| formula | space group | method | result |
|---|---|---|---|
| Mg15Sc | P-6m2 | r2SCAN | first-neighbor distance r(Mg–Mg) 3.14 Å; minimum scandium–magnesium bond distance d_min 3.15 Å |
| Zr8C3Bi2N3 | P-3m1 | r2SCAN | minimum zirconium–carbon bond distance d_min 2.26 Å; minimum zirconium–nitrogen bond distance d_min 2.29 Å; minimum zirconium–bismuth bond distance d_min 3.12 Å |
| Tl3USn2S6 | C2/m | r2SCAN+rVV10 | minimum uranium–sulfur bond distance d_min 2.63 Å; minimum tin–sulfur bond distance d_min 2.85 Å; minimum thallium–sulfur bond distance d_min 3.13 Å |
| InPt4Sc2Si | Amm2 | r2SCAN | minimum platinum–silicon bond distance d_min 2.50 Å; minimum platinum–indium bond distance d_min 2.66 Å; minimum scandium–platinum bond distance d_min 2.83 Å |
| MgAg4Zn4 | I4/mmm | r2SCAN | first-neighbor distance r(Zn–Zn) 2.69 Å; first-neighbor distance r(Ag–Ag) 2.79 Å; minimum magnesium–silver bond distance d_min 2.82 Å |
| CuO6Ta2 | P-1 | r2SCAN+U | minimum tantalum–oxygen bond distance d_min 1.80 Å; minimum copper–oxygen bond distance d_min 1.96 Å |
| CuLa8Sn2 | C2/m | r2SCAN | minimum lanthanum–copper bond distance d_min 3.07 Å; minimum lanthanum–tin bond distance d_min 3.32 Å |
| GaIrSe3 | Pnma | r2SCAN | minimum gallium–selenium bond distance d_min 2.41 Å; minimum iridium–selenium bond distance d_min 2.50 Å |
| IrS2 | C2/m | r2SCAN | minimum iridium–sulfur bond distance d_min 2.30 Å |
| SSeTe2Y4 | P2/m | r2SCAN+rVV10 | minimum yttrium–sulfur bond distance d_min 2.72 Å; minimum yttrium–selenium bond distance d_min 2.83 Å; minimum yttrium–tellurium bond distance d_min 3.08 Å |
| ZrTi2Ni4As4 | Pm | r2SCAN | minimum nickel–arsenic bond distance d_min 2.33 Å; minimum titanium–arsenic bond distance d_min 2.49 Å; minimum zirconium–arsenic bond distance d_min 2.69 Å |
| InLa5Te8 | I-4 | r2SCAN+rVV10 | minimum lanthanum–tellurium bond distance d_min 3.23 Å; minimum indium–tellurium bond distance d_min 3.33 Å |